1. Br2 I4 Pt1 Rb2 in I4/mmm: HISS calculated max. energy gap near EF 1.571 eV, calculated electronic gap between occupied and empty levels 1.571 eV
2. V2 W1 in P-3m1: SevenNet-l3i5 (machine-learned potential) B0 206 GPa
3. In1 N8 Sc3 Y4 in Imm2: DFT-HSE06 calculated max. energy gap near EF 1.295 eV, calculated electronic gap between occupied and empty levels 1.295 eV
4. Mo1 Ni2 V4 W1 in Cmmm: RPA@r2SCAN alloy formation enthalpy from the P4/mmm parent compounds V2MoNi and V2WNi 4.876 meV/atom